compound, space group, functional, calculated DD-RSH-CAM minimum direct gap minus fundamental gap [eV]
ordered Ga₂Se₀.₅S₂.₅, "P1, no. 1", DD-RSH-CAM with spin-orbit coupling, 0.00